| crystal | system | method | remark | result |
|---|---|---|---|---|
| heavily Nb-doped α-Ga2O3 (R-3c), [Nb] = 6.5×10²⁰ cm⁻³ (1.56% of Ga sites) | neutral dopants on a regular lattice, r2SCAN cell of the dopant-free crystal, SOC off | LAK on r2SCAN geometries | the same calculation in HSE06 missed its lab check; dopant states pin the Fermi level, so the carrier count is an estimate | optical effective mass along c (undoped host with as many electrons in rigid bands) 0.278 m_e; optical effective mass perpendicular to c (undoped host with as many electrons in rigid bands) 0.266 m_e |
| 2H-MoS2 (P63/mmc) with Sb on 2.08% of the S sites (7.7×10²⁰ cm⁻³) | bulk layered crystal, periodic array of neutral dopants, at the undoped r2SCAN+rVV10 lattice, no spin-orbit coupling | LAK on r2SCAN+rVV10 geometries | the same calculation in HSE06 missed its lab check | optical effective mass along c (undoped host with as many holes in rigid bands) 1.05 m_e; optical effective mass perpendicular to c (undoped host with as many holes in rigid bands) 0.781 m_e |
| γ-InSe:Cl (R3m) with 6.25% of Se replaced by Cl (1.1 × 10^21 cm^-3) | bulk layered host, neutral dopant superlattice, site next to 3 In on the +z side of its layer, pristine r2SCAN+rVV10 lattice constants, without spin-orbit coupling | HSE06 on r2SCAN+rVV10 geometries | this method missed its lab check | optical effective mass along c (undoped host with as many electrons in rigid bands) 0.408 m_e; optical effective mass perpendicular to c (undoped host with as many electrons in rigid bands) 0.379 m_e |
| anatase TiO2 (I41/amd) with H on 3.12% of the O sites (1.8×10²¹ cm⁻³) | periodic array of neutral dopants, at the undoped r2SCAN lattice, no spin-orbit coupling | LAK on r2SCAN geometries | the same calculation in HSE06 missed its lab check | optical effective mass along c (undoped host with as many electrons in rigid bands) 13.5 m_e; optical effective mass perpendicular to c (undoped host with as many electrons in rigid bands) 0.782 m_e |